r2SCAN+rVV10 run on melt-quenched amorphous Al-Ta-Ti-O (cation ratio Al:Ta:Ti = 39:36:25) (remark: a learned potential made the glass; this method failed its lab check; its conductivities tend to be low) finished: thermal conductivity (Allen-Feldman, 100 K) = 0.401 W/mK, thermal conductivity (Allen-Feldman, 150 K) = 0.581 W/mK, thermal conductivity (Allen-Feldman, 200 K) = 0.716 W/mK, thermal conductivity (Allen-Feldman, 250 K) = 0.816 W/mK, thermal conductivity (Allen-Feldman, 400 K) = 0.988 W/mK, thermal conductivity (Allen-Feldman, 500 K) = 1.05 W/mK
r2SCAN+rVV10 run on melt-quenched amorphous SiB₁.₆₁₁C₀.₁₆₇ (mass density 2.074 g cm⁻³) (remark: a learned potential made the glass; this method failed its lab check; its conductivities tend to be low) finished: thermal conductivity (Allen-Feldman, 600 K) = 0.858 W/mK
r2SCAN+rVV10 run on amorphous Ge37Te30S19Se14 (remark: a learned potential made the glass; this method failed its lab check; its conductivities tend to be low) finished: thermal conductivity (Allen-Feldman, 100 K) = 0.129 W/mK, thermal conductivity (Allen-Feldman, 150 K) = 0.137 W/mK, thermal conductivity (Allen-Feldman, 200 K) = 0.141 W/mK, thermal conductivity (Allen-Feldman, 250 K) = 0.142 W/mK, thermal conductivity (Allen-Feldman, 400 K) = 0.144 W/mK, thermal conductivity (Allen-Feldman, 500 K) = 0.145 W/mK
r2SCAN+rVV10 run on melt-quenched amorphous SiN₁.₂₂₂ (mass density 3.076 g cm⁻³) (remark: a learned potential made the glass; this method failed its lab check; its conductivities tend to be low) finished: thermal conductivity (Allen-Feldman, 600 K) = 1.88 W/mK
r2SCAN+rVV10 run on melt-quenched amorphous Si-Al-Sr-B-O (cation ratio Si:Al:Sr:B = 58:24:11:7) (remark: a learned potential made the glass; this method failed its lab check; its conductivities tend to be low) finished: thermal conductivity (Allen-Feldman, 100 K) = 0.414 W/mK, thermal conductivity (Allen-Feldman, 150 K) = 0.573 W/mK, thermal conductivity (Allen-Feldman, 200 K) = 0.685 W/mK, thermal conductivity (Allen-Feldman, 250 K) = 0.765 W/mK, thermal conductivity (Allen-Feldman, 400 K) = 0.905 W/mK, thermal conductivity (Allen-Feldman, 500 K) = 0.955 W/mK
r2SCAN+rVV10 run on melt-quenched amorphous (Al₀.₅Bi₀.₅)₂O₃ (remark: a learned potential made the glass; this method failed its lab check; its conductivities tend to be low) finished: thermal conductivity (Allen-Feldman, 100 K) = 0.285 W/mK, thermal conductivity (Allen-Feldman, 150 K) = 0.400 W/mK, thermal conductivity (Allen-Feldman, 200 K) = 0.486 W/mK, thermal conductivity (Allen-Feldman, 250 K) = 0.549 W/mK, thermal conductivity (Allen-Feldman, 400 K) = 0.649 W/mK, thermal conductivity (Allen-Feldman, 500 K) = 0.680 W/mK
r2SCAN+rVV10 run on melt-quenched amorphous Ge/P-doped SiO₂ (12 cation % Ge and 8 cation % P) (remark: a learned potential made the glass; the cells have voids; this method failed its lab check; its conductivities tend to be low) finished: thermal conductivity (Allen-Feldman, 100 K) = 0.419 W/mK, thermal conductivity (Allen-Feldman, 150 K) = 0.568 W/mK, thermal conductivity (Allen-Feldman, 200 K) = 0.669 W/mK, thermal conductivity (Allen-Feldman, 250 K) = 0.741 W/mK, thermal conductivity (Allen-Feldman, 400 K) = 0.871 W/mK, thermal conductivity (Allen-Feldman, 500 K) = 0.919 W/mK
r2SCAN+rVV10 run on amorphous Zr85Hf15 oxide (remark: a learned potential made the glass; this method failed its lab check; its conductivities tend to be low) finished: thermal conductivity (Allen-Feldman, 600 K) = 1.16 W/mK
r2SCAN+rVV10 run on melt-quenched amorphous Zr-La-Nb-Y-O (cation ratio Zr:La:Nb:Y = 36:26:23:15) (remark: a learned potential made the glass; this method failed its lab check; its conductivities tend to be low) finished: thermal conductivity (Allen-Feldman, 600 K) = 0.994 W/mK
r2SCAN+rVV10 run on melt-quenched amorphous Ta-Zr-O (cation ratio Ta:Zr = 60:40) (remark: a learned potential made the glass; this method failed its lab check; its conductivities tend to be low) finished: thermal conductivity (Allen-Feldman, 600 K) = 0.933 W/mK
r2SCAN+rVV10 run on amorphous Si77B18H5 at 2.435 g/cm³ (remark: a learned potential made the glass; this method failed its lab check; its conductivities tend to be low) finished: thermal conductivity (Allen-Feldman, 100 K) = 0.434 W/mK, thermal conductivity (Allen-Feldman, 150 K) = 0.574 W/mK, thermal conductivity (Allen-Feldman, 200 K) = 0.654 W/mK, thermal conductivity (Allen-Feldman, 250 K) = 0.702 W/mK, thermal conductivity (Allen-Feldman, 400 K) = 0.766 W/mK, thermal conductivity (Allen-Feldman, 500 K) = 0.783 W/mK
r2SCAN+rVV10 run on melt-quenched amorphous Al-Si-Mg-P-O (cation ratio Al:Si:Mg:P = 30:30:26:14) (remark: a learned potential made the glass; this method failed its lab check; its conductivities tend to be low) finished: thermal conductivity (Allen-Feldman, 600 K) = 1.19 W/mK